Computed values

compound & space group & functional & result \\
\hline
Sr4GeAs4 & No. 218 & DFT-r2SCAN & volume 29 Å³ per atom \\
TlTi2F7 & Cmmm & DFT-r2SCAN & largest atomic moment 0.72 μB; magnetisation 0.00 T; lead of parallel spins over the best other order -20 meV per magnetic atom \\